First-principles data

Formula, Space group, System, Functional, Remark, Result
amorphous HfO2 with 6.7 OH per nm², -, "reaction [C4H10O3P]H* + Hf(OtBu)4 → [C4H10O3P]Hf(OtBu)3* + tBuOH (Hf(OtBu)4 = tetrakis(tert-butoxo)hafnium) at a full inhibitor layer of butylphosphonic acid (bound by BuPO3H2 + OH* → PC4H10O3* + H2O; 3.3 per nm²), 1.19 nm² cell", ωB97M-V//r2SCAN+rVV10, not checked against measurements; one patch of a glass that a learned potential made, "transition-state energy relative to the separated reactants 0.01 eV; final-state energy with products adsorbed, relative to reactants at infinite separation -0.41 eV; reaction energy between isolated reactants and isolated products 0.22 eV"
monoclinic ZrO2, -, "nitrogen atom occupying an oxygen lattice site, charge -1, on the O site with 4 Zr at 2.15 to 2.27 Å, atom: Zr with 6 O at 2.07 to 2.28 Å and 1 N at 2.13 Å, 2.1 Å from the defect", PBEsol ΔSCF on r2SCAN geometries, "such values missed their lab check, which had only other elements", ΔBE(Zr 3d) vs. defect-free bulk -0.60 eV
single Na atom on free-standing graphene with a C monovacancy, -, -, RPBE on r2SCAN+rVV10 geometries, not checked against measurements, trans-sheet penetration energy barrier measured from the as-landed position 5.79 eV
bare TiN(100) versus amorphous SiO2 with 4.1 OH per nm², -, "initial uptake of trimethylindium after the inhibitor (dimethylamino)trimethylsilane (100 Pa; a full layer wherever it stays), precursor at 10 Pa", transition-state theory on r2SCAN+rVV10 (no better than guessing on published processes), "this method missed its lab check on sticking probabilities; first steps on ideal surfaces, not a film's selectivity; one patch of a glass that a learned potential made; the limits are for a further step that takes 1 s or no time; the slab has a lower form; this approach missed its lab check on selectivity; uptake on SiO2 may be too high", lower bound on log₁₀(r_TiN(100)/r_SiO2) at 150 °C 9.8; lower bound on log₁₀(r_TiN(100)/r_SiO2) at 250 °C 5.7; upper limit of lg(R_TiN(100)/R_SiO2) at T = 150 °C 14.0; upper limit of lg(R_TiN(100)/R_SiO2) at T = 250 °C 12.6
"ZrO2 + 6.25 at.% Si (cation basis), orthorhombic Pbca, antipolar", -, "clamped to the polar phase's (001) plane at +3% biaxial strain, in its own lowest orientation, one quasi-random Zr30Si2O64 cell", r2SCAN+rVV10, not checked against measurements, energy difference ΔE w.r.t. the monoclinic (m) film 109.7 meV per formula unit
the gas-phase dissociative electron attachment e⁻ + AcOtBu → (CH3)3COC(O)CH2 + H⁻, -, parent molecule: tert-butyl acetate, ωB97M-V//ωB97X-D3(BJ), not checked against measurements, thermodynamic threshold energy at 0 K 3.42 eV
P_Sc substitutional defect at the coincidence interface between Al3Sc(111) and O-terminated SiO2(0001) (α-quartz), -, "one solute atom per 0.87 nm², matched at 3:4 surface cells, rotated by 30°, SiO2 strained by 1.7% and 1.7%", r2SCAN meta-GGA, "not checked against measurements; an idealized interface, with no sites tried inside the SiO2; the partner has distorted; a lower structure may exist; the conductor would break within itself first; the fracture surfaces are metastable; the bare oxygen-rich face may have a lower form", "EFS^seg, bulk Al3Sc substitutional site to Al3Sc fracture surface (negative if bound) -3.55 eV"
the reaction cyclo[C(CHC)CHCHCHCH]* → CHCHCHC(CH)CHC* on Ru(0001), -, -, r2SCAN+rVV10//rev-vdW-DF2, the same calculation in rev-vdW-DF2 missed its lab check, "ETS − EIS, with the adsorbed reactant as initial state 1.00 eV"
fluorite-type CoSi2, Fm-3m, "Mg migration by the vacancy mechanism, path: the lowest for long-range travel, on Co's site, paired with a vacancy of Co", r2SCAN meta-GGA, not checked against measurements, "lowest eigenvalue of the saddle-point elastic dipole tensor relative to the orientation-averaged ground state (positive for lattice expansion) 0.7 eV; middle eigenvalue of ΔP = P_saddle − ⟨P_ground state⟩, with ⟨ ⟩ the average over orientations (positive for lattice expansion) 7.6 eV; largest principal value of the saddle-point elastic dipole tensor relative to the orientationally averaged ground-state dipole tensor (positive for lattice expansion) 9.6 eV"
CeO2, Fm-3m, "fluorite-type structure, in shear on (001) along [110], other stresses relaxed", DFT (PBEsol), the same calculation in r2SCAN missed its lab check; in r2SCAN an instability sets in before the peak, "τ_ideal (true shear stress, first peak) 11.1 GPa"
clean NiAl (110) facet, -, "reaction Hf(NMe2)4 → C8H23HfN4* + H* (by C-H scission; Hf(NMe2)4 = tetrakis(dimethylamido)hafnium) at a full inhibitor layer of aniline (bound by aniline → C6H6N* + ½ H2; 4.3 per nm²), 0.92 nm² cell", rev-vdW-DF2//r2SCAN+rVV10, "not checked against measurements; a higher saddle may lie on the way; an unconfirmed saddle; the inhibitors move aside, over an unknown barrier", "transition-state energy relative to the separated reactants 2.54 eV; energy barrier with respect to the adsorbed state 3.22 eV; ΔE‡ shift of the TS level by the inhibitor (inhibited − uninhibited, best site on each) 3.67 eV"
polar orthorhombic (Pca21) Hf0.5Zr0.5O2 with Sr on 3.12% of the cation sites and compensating vacancies on 1.56% of the O sites, -, "(001) film at -2% biaxial strain, one quasi-random Zr16Hf15SrO63 cell", DFT (PBEsol), not checked against measurements, "direction-averaged clamped-strain static permittivity 22.9; low-frequency dielectric constant along the growth direction at constant strain 24.9; average high-frequency dielectric constant ε∞ 5.28; static dielectric constant for E ∥ a (long axis), clamped cell 20.0; static dielectric tensor component ε22 at constant strain 23.6; static relative permittivity εr along the polar c-axis at constant strain 24.9"